{"compound": "PdSeS", "space_group": "No. 14", "system": "-1% uniaxial strain along [001]", "method": "r2SCAN+rVV10", "remark": "without LO-TO splitting", "highest Γ-point phonon frequency [cm^-1]": 443}